Calculated properties

At the DFT (r2SCAN) level, LaNi2GeSb (P4/nmm) shows a shear modulus of 35.7 GPa, a Young's modulus of 97.0 GPa, a Poisson ratio of 0.36 and a universal anisotropy index of 1.1. At the DFT (r2SCAN) level, Y2ScIn (P4/mmm) shows an elastic constant (C66) of 20.5 GPa. At the r2SCAN+rVV10 level, Sn (100) in contact with SiO2 (111) (α-cristobalite type) (remark: this method failed a lab check: a work of adhesion's change between two substrates) shows a work of separation of 0.17 J/m² and a work of adhesion (at most twice the metal's surface energy) of 0.17 J/m². In experiments on Sn on SiO2, the work of adhesion is 0.198 J/m² (1423 K, liquid metal, in high vacuum, sessile drop). According to DFT (r2SCAN), the Mössbauer hyperfine parameters of 197Au in CaAuSi (Imm2) has a quadrupole splitting (Au) of 4.84 mm/s, a field gradient Vzz (Au) of 45.4 ×10²¹ V/m² and a field gradient's asymmetry (Au) of 0.16.